DFT results

compound; symmetry; system; theory; result
MoPt2; Immm, No. 71; -; DFT-PBEsol; "minimum eigenvalue of the electron-phonon resistivity tensor ρe-ph at 300 K 8.90 μΩ-cm; ρ_max/ρ_min over crystal directions 2.79; resistivity due to phonon scattering at 77 K, calculated with Ziman's formula 2.28 μΩ-cm; phonon-limited temperature coefficient of resistivity α (300 K) 0.359 % per K; τ_Drude(300 K) 9.4 fs; ħω_p (PBEsol) 6.06 eV"
ordered GeSe0.5S0.5; Pmc21, No. 26; temperature: 300; r²SCAN+rVV10; r2SCAN BTE lattice thermal conductivity along c at 300 K 1.55 W m-1 K-1